Computed values

[r2SCAN+rVV10] SrAgP (0001) (P6_3/mmc) deposited on molybdenum diselenide (0001) (P6_3/mmc): work of separation = 0.695 J/m², shortest distance across = 3.07 Å, interface dipole = -2.38 eV
[r2SCAN+rVV10] Cu2CdSiS4 (010) (Pmn2_1) deposited on Mg3Nb6O11 (10-10) (P-3m1): work of separation = 0.985 J/m², shortest distance across = 1.93 Å, interface dipole = -0.306 eV
[r2SCAN+rVV10] CsAgO (110) (I4/m) deposited on titanium disulfide (0001) (P-3m1): work of separation = 0.508 J/m², shortest distance across = 3.48 Å, interface dipole = -3.18 eV
[r2SCAN+rVV10] vanadium dihydride (110) (Fm-3m) deposited on yttrium platinum antimonide (110) (F-43m) (remark: this method failed a lab check: work of separation): work of separation = 2.01 J/m²
[r2SCAN+rVV10] gadolinium titanate (110) (Fd-3m) deposited on Sr2GeSe4 (100) (Ama2), lattice match 2: work of separation = 1.04 J/m², shortest distance across = 2.47 Å, interface dipole = 0.137 eV
[r2SCAN+rVV10] silver (110) (Fm-3m) deposited on copper aluminum diselenide (110) (I-42d), lattice match 3 (remark: this method failed a lab check: work of separation): work of separation = 0.845 J/m²
[r2SCAN+rVV10] germanium selenide (100) (Pnma) deposited on molybdenum diselenide (0001) (P6_3/mmc): work of separation = 0.417 J/m², shortest distance across = 3.41 Å, interface dipole = -0.0283 eV
[r2SCAN+rVV10] rubidium hexachlorotellurate (100) (Fm-3m) deposited on cadmium cyanamide (01-12) (R-3m), lattice match 2: work of separation = 0.269 J/m², shortest distance across = 2.72 Å, interface dipole = -0.625 eV
[r2SCAN+rVV10] lead telluride (100) (Fm-3m) deposited on potassium bromide (100) (Fm-3m), lattice match 2: work of separation = 0.238 J/m², shortest distance across = 3.41 Å, interface dipole = 0.463 eV
[r2SCAN+rVV10] VRh3 (110) (Pm-3m) deposited on gold (111) (Fm-3m): work of separation = 3.13 J/m², shortest distance across = 2.61 Å, contact potential = -0.870 eV
[r2SCAN+rVV10] sodium iodide (110) (Fm-3m) deposited on zinc sulfide (110) (F-43m): work of separation = 0.363 J/m², shortest distance across = 2.68 Å, interface dipole = -1.14 eV
[r2SCAN+rVV10] OsAl2 (001) (I4/mmm) deposited on strontium oxide (100) (Fm-3m): work of separation = 0.966 J/m², shortest distance across = 1.83 Å, interface dipole = 2.75 eV
[r2SCAN+rVV10] tungsten monoboride (001) (I4_1/amd) deposited on tungsten (100) (Im-3m): work of separation = 6.35 J/m², shortest distance across = 2.37 Å, contact potential = 0.414 eV
[r2SCAN+rVV10] zirconium disilicide (021) (Cmcm) deposited on neodymium oxytelluride (103) (I4/mmm) (remark: this method failed a lab check: work of separation): work of separation = 0.971 J/m²
[r2SCAN+rVV10] platinum (001) on a titanium dioxide (110) (brookite type) substrate (remark: this method failed a lab check: a work of adhesion's change between two substrates): work of separation = 1.07 J/m², work of adhesion (at most twice the metal's surface energy) = 1.07 J/m², contact angle = 125 degrees
[r2SCAN+rVV10] antimony telluride (0001) (R-3m) deposited on thorium dioxide (111) (Fm-3m): work of separation = 0.328 J/m², shortest distance across = 3.08 Å, interface dipole = 0.101 eV
[r2SCAN+rVV10] Pnma Sr2Ge(001) on Fm-3m KH(100): work of separation = 0.372 J/m², shortest distance across = 2.61 Å, interface dipole = 1.93 eV
[r2SCAN+rVV10] hafnium triselenide (001) (P2_1/m) deposited on copper indium sulfide (110) (I-42d): work of separation = 0.354 J/m², shortest distance across = 2.92 Å, interface dipole = -0.311 eV
[r2SCAN+rVV10] I4/mmm Ba2ZnN2(001) on F-43m InP(100): work of separation = 1.33 J/m², shortest distance across = 2.13 Å, interface dipole = -2.84 eV
[r2SCAN+rVV10] Im-3m Nb(110) on I4/mmm Ca4P2O(001), fit 2 (remark: this method failed a lab check: work of separation): work of separation = 1.40 J/m²
[r2SCAN+rVV10] vanadium aluminum carbide (0001) (P6_3/mmc) deposited on zirconium nitride (100) (Fm-3m): work of separation = 2.82 J/m², shortest distance across = 2.30 Å, contact potential = 2.76 eV
[r2SCAN+rVV10] Sb2Te2Se (0001) (R-3m) deposited on germanium (111) (Fd-3m), lattice match 2: work of separation = 0.657 J/m², shortest distance across = 2.78 Å, interface dipole = -0.449 eV
[r2SCAN+rVV10] R-3m MgCN2(01-12) on Fm-3m NaF(100): work of separation = 0.539 J/m², shortest distance across = 2.10 Å, interface dipole = 1.88 eV
[r2SCAN+rVV10] yttrium monoselenide (100) (Fm-3m) deposited on indium antimonide (100) (F-43m) (remark: this method failed a lab check: work of separation): work of separation = 0.919 J/m²
[r2SCAN+rVV10] molybdenum (110) (Im-3m) deposited on erbium (0001) (P6_3/mmc): work of separation = 3.66 J/m², shortest distance across = 2.78 Å, contact potential = 1.32 eV
[r2SCAN+rVV10] platinum (111) (Fm-3m) deposited on iron platinum (101) (P4/mmm): work of separation = 4.25 J/m², shortest distance across = 2.68 Å, contact potential = 0.944 eV
[r2SCAN+rVV10] germanium dioxide (101) (P4_2/mnm) deposited on CsS (010) (Immm), lattice match 2: work of separation = 0.712 J/m², shortest distance across = 2.42 Å, interface dipole = 2.74 eV
[r2SCAN+rVV10] Fm-3m NaCl(100) on Fd-3m Ge(100), fit 3: work of separation = 0.280 J/m², shortest distance across = 2.56 Å, interface dipole = -0.923 eV
[r2SCAN+rVV10] Fm-3m Mg2Sn(110) on Fm-3m K2PdCl6(110): work of separation = 1.48 J/m², shortest distance across = 2.40 Å, interface dipole = -2.25 eV
[r2SCAN+rVV10] P4/nmm SnO(001) on I-43m Ca4Al6O13(100): work of separation = 0.392 J/m², shortest distance across = 2.17 Å, interface dipole = 0.934 eV
[r2SCAN+rVV10] boron phosphide (111)B (F-43m) deposited on InGaO3 (0001) (P6_3/mmc), lattice match 2: work of separation = 2.45 J/m², shortest distance across = 1.35 Å, interface dipole = 1.22 eV
[r2SCAN+rVV10] ytterbium (100) (Fm-3m) deposited on platinum silicide (100) (Pnma): work of separation = 3.22 J/m², shortest distance across = 2.80 Å, contact potential = -2.43 eV